compound	space group	case	theory	remark	result
Be12 Pd1	I4/mmm	V_Be⁰ (site 2 of 3), 52-atom supercell	HSEsol	-	near-Fermi-level density of states (DOS, window half-width ≈ 0.4 eV) 0.127 states/eV per atom
Cu5 Pt1 Sc6	Cmmm	-	rMS-RPBEl	-	near-Fermi-level density of states (DOS, window half-width ≈ 0.4 eV) 0.676 states/eV per atom
ordered W0.875Mo0.125	R-3m	V_W⁰ (site 2 of 3), 32-atom supercell	GGA-PBEsol	doubtful	near-Fermi-level density of states (DOS, window half-width ≈ 0.4 eV) 0.470 states/eV per atom
Sn3 Ti5	P63/mcm	Pb_Sn, on 1 of 12 sublattice sites	GAM	-	near-Fermi-level density of states (DOS, window half-width ≈ 0.4 eV) 0.953 states/eV per atom
Cu5 Pt1 Zn6	Immm	-	HSE	-	near-Fermi-level density of states (DOS, window half-width ≈ 0.4 eV) 0.216 states/eV per atom
Ag1 Hf1 Zr1	P4/nmm	Pb_Ag, on 1 of 8 sublattice sites	BEEF-vdW	-	near-Fermi-level density of states (DOS, window half-width ≈ 0.4 eV) 0.908 states/eV per atom
Ba8 Ir1 Sr6	R-3	-	r2SCAN+D3(BJ)-ATM	-	near-Fermi-level density of states (DOS, window half-width ≈ 0.4 eV) 1.211 states/eV per atom
Mn1 Si4 Sn2 V2	C2	-	GGA-PBEsol	-	near-Fermi-level density of states (DOS, window half-width ≈ 0.4 eV) 0.438 states/eV per atom; spin polarisation of the electronic states near the Fermi level -26.15 %; largest atomic spin magnetic moment 1.070 Bohr magnetons
Cr4 Ga1 W1	F-43m	-	r2SCAN-L	-	near-Fermi-level density of states (DOS, window half-width ≈ 0.4 eV) 0.691 states/eV per atom
Al4 Ir5 Ta1	P4/mmm	Nb_Ta, on 1 of 4 sublattice sites	r²SCAN	-	near-Fermi-level density of states (DOS, window half-width ≈ 0.4 eV) 0.192 states/eV per atom
Ag3 Pt3 Te8	R-3m	Te_Ag⁰ (6-fold site), 28-atom supercell	HSEsol	-	near-Fermi-level density of states (DOS, window half-width ≈ 0.4 eV) 0.358 states/eV per atom
rhombohedral perovskite LaCuO3	-	Cd_Cu, 25% Cd doping	AM05	-	near-Fermi-level density of states (DOS, window half-width ≈ 0.4 eV) 0.285 states/eV per atom
ZrCu7Al5	Cm	neutral Cu vacancy (site 2 of 3), 26-atom cell	r2SCAN-L	-	near-Fermi-level density of states (DOS, window half-width ≈ 0.4 eV) 0.340 states/eV per atom
molybdenum	-	Na_Mo, on 1 of 32 sublattice sites	GGA-PBEsol	doubtful	near-Fermi-level density of states (DOS, window half-width ≈ 0.4 eV) 0.588 states/eV per atom
Co1 Cu3 Ti4	P4mm	Ag_Cu (next to 2 Co, 6 Cu and 6 Ti), on 1 of 12 sublattice sites	r2SCAN+SOC	-	near-Fermi-level density of states (DOS, window half-width ≈ 0.4 eV) 0.848 states/eV per atom
HfTiN2	R-3m	Se substituting for N, 1 in 14	GGA-PBEsol	-	near-Fermi-level density of states (DOS, window half-width ≈ 0.4 eV) 0.415 states/eV per atom